Computed values

| Compound | System | Method | Remark | Bader effective charge of tungsten in the ground state [e] | q_Bader(W) with the core hole (hole charge included) [e] | max–min spread in initial-state W 4f7/2 chemical shifts among like atoms [eV] |
|---|---|---|---|---|---|---|
| adsorbate-free W(110) | surface W atom (bonded to H and 10 W; level with the adsorbate-free surface's top heavy atom; one of 3 alike) beside reacted HF (split into F (on W) and H (on W)), adsorbed at an areal density of 0.88/nm² | r2SCAN on r2SCAN+rVV10 geometries | other products may be lower | 0.07 | -0.50 | 0.07 |